## monoclinic hafnium oxide, interstitial Ag, charge 0, spin 1/2, about C1 symmetry, nucleus: O with 3 Hf at 2.15 to 2.16 Å and 1 Ag at 2.18 Å, 2.18 Å from the atom with the most spin
HSE06 results
remark: this charge is never the stable one; the sign means little, as η is near 1
quadrupole coupling eQVzz/h of ¹⁷O: 1.54 MHz
field-gradient asymmetry η: 0.97

## In-Ga-Zn oxide (amorphous, 1:1:2 metal atomic ratio), O atom (bonded to 1 Ga and 3 Zn; 2.99 Å from the defect) at an O vacancy holding two H (charge +2; as one H on metal and a hydroxyl; the missing O was bonded to 2 In and 2 Zn; nearest metals Zn at 1.9 Å, In at 2.2 Å, In at 2.5 Å, Zn at 2.6 Å and Ga at 3.3 Å)
r2SCAN results
remark: such values missed their lab check; a learned potential made the glass
quadrupole coupling C_Q of ¹⁷O: 4.11 MHz
field-gradient asymmetry η: 0.68

## a-SiO_x with x = 1.5 (simulation cell: Si44O66), one He atom, at one cell's bottleneck, in a ring of 10 Si and 9 O atoms, centred 2.55 Å from the nearest atom of the undisturbed glass, closest contact He to O 2.58 Å, at the transition state
r²SCAN+rVV10 results
remark: the glass is a bond-switching model
Bader charge of He: -0.01 e
largest displacement of an atom of the glass: 0.06 Å
strain energy of the glass: 0.00 eV

## Re adatom on Ir(111), unreacted on the surface
RPBE results
remark: the same calculation in r2SCAN+rVV10 missed its lab check
binding energy against the free atom (positive if bound): 4.88 eV

## cubic ordered Mg0.75Cd0.25Te [P-43m, no. 215], Ru incorporated on the Mg sublattice, ordered alloy
DD-RSH-CAM results
distance from the Ru atom to its nearest neighbour, Te (charge +2): 2.52 Å
displacement of the Ru atom from the lattice site (charge +2): 0.02 Å
distance from the Ru atom to its nearest neighbour, Te (charge +1): 2.71 Å
displacement of the Ru atom from the lattice site (charge +1): 0.00 Å
distance from the Ru atom to its nearest neighbour, Te (charge 0): 2.78 Å
displacement of the Ru atom from the lattice site (charge 0): 0.00 Å

## an O vacancy with added 2 H near the interface of Al2O3 on cation-terminated In0.5Ga0.5As(001), 0.1 Å into the In0.5Ga0.5As from interface 1, the upper cation-terminated (001) face of In0.5Ga0.5As against Al2O3
HSE06 results
remark: one site in one model; one charge is only metastable; the passivant doesn't stay bonded at the defect; this method missed its lab check
transition level above valence band of In0.5Ga0.5As (+4/+2): -0.91 eV
transition level above valence band of In0.5Ga0.5As (+3/+2): -2.04 eV

## unsupported (001) nanosheet comprising 4 cationic layers of orthorhombic Pca21-Hf0.5Zr0.5O2, c-axis polarization, alternating hafnium and zirconium planes, H2O uptake of 2 per 26 Å² per side
HSE06 on r²SCAN+rVV10 geometries results
remark: not checked against measurements; includes the effect of the field from its faces' net charge; it may have no barrier to the lower form; only metastable
excess energy per surface area (mean of both faces, relative to the crystal and free H2O at 0 K): 0.086 J/m²
energy relative to the bulk monoclinic (P21/c) phase and free H2O at 0 K: 102.8 meV per cation

## NiSi2(111)/TiN(111) coincidence interface with Si and Ti terminations respectively, Sb on a Si site, A = 0.88 nm² per solute, coincidence lattice of 7:12 surface meshes, azimuthal rotation 10.9°, TiN strained by -2.8% and -2.8%
PBEsol results
remark: not checked against measurements; an idealized interface, with no sites tried inside the TiN
segregation energy from a substitutional site in bulk NiSi2 (negative if bound) (most stable site): -0.96 eV

## elementary step Si3H8(ads) → SiH3SiHSiH3(ads) + H(ads) on PF3-precovered (2.9 nm⁻²) δ-Ni2Si(100) with Ni termination, indexed in the b < a < c setting, surface cell area 1.05 nm²
r²SCAN+rVV10//rev-vdW-DF2 results
remark: the same calculation in rev-vdW-DF2 missed its lab check on clean surfaces' barriers; the layer rearranges into a higher form than its reference, and a lower one may exist; an adsorbate has partly split
reverse activation barrier from the separately adsorbed products: 0.61 eV

## CH3CH(CH2)CH3 adsorbed on Al-terminated θ-CuAl2(001) precovered with 2.7 (Cp) per nm², surface cell area 1.83 nm²
rev-vdW-DF2 results
remark: this method missed its lab check on clean surfaces; the layer rearranges into a higher form than its reference, and a lower one may exist
formation energy (against CH4(g) and H2(g)): 2.86 eV

## short-circuited Pt(111)/wurtzite Al0.67Sc0.33N(0001)/Pt(111) capacitor, 8 cation planes thick, ordered alloy with zigzag chains of the rarer cation, fcc Pt strained to fit the film, abrupt single-domain model, polarized from bottom to top, with one N vacancy in the outermost layer at the top interface, one per 55 Å², neutral cell, planes counted from the interface that the polarization points away from
r²SCAN+rVV10 results
remark: not checked against measurements
out-of-plane polar cation-anion offset in cation plane 7: 0.45 Å
out-of-plane polar cation-anion offset in cation plane 8: 0.80 Å

## F,H-passivated AlN(10-10) (1 F per outermost Al, 1 H per outermost N), recoil ejection of H from the surface, single recoil event of 5.507 eV, H knocked outward at 0° to the surface normal, starting 0.64 Å below the highest atom, 1 H-N bond to the substrate, 0.93 nm² supercell at 0 K
r²SCAN molecular dynamics results
kinetic energy of the H along the normal (at 1.79 fs): 3.45 eV
kinetic energy of the H along the normal (at 4.32 fs): 1.36 eV
kinetic energy of the H along the normal (at 8.34 fs): 0.57 eV
kinetic energy of the H along the normal (at 14.13 fs): 0.30 eV
kinetic energy of the H along the normal (at 21.44 fs): 0.21 eV